Formula	System	Functional	Remark	Resonance frequency for phonon scattering [THz]
bixbyite indium(III) oxide	Fe interstitial, q = +2, 4 unpaired spins	r²SCAN + T-matrix	not checked against measurements; the defect's scattering is probably a little low; a weak resonance can come from the cell's size; leaves out scattering by the defect's spin or reorientation; rough, as an atom is too loosely held to be harmonic	0.80